Simulation summary

- ZrPdSi in P-62m: GGA-PBEsol density of electronic states g(E) within roughly 0.2 eV on either side of the Fermi level 0.436 states/eV per atom, G_VRH 82.40 GPa, Hill-averaged Young's modulus 213.6 GPa, elastic constant C11 263.8 GPa, elastic constant C12 120.5 GPa, elastic constant C13 137.5 GPa